At the r2SCAN+rVV10 level, Ca4Y2Th2Te11 (P-3m1) shows a net spin moment of 0.0 Bohr magnetons per atom. According to DFT-r2SCAN, FrAtBr (Cmmm) has a formation energy from the elements of -1.3 eV atom⁻¹.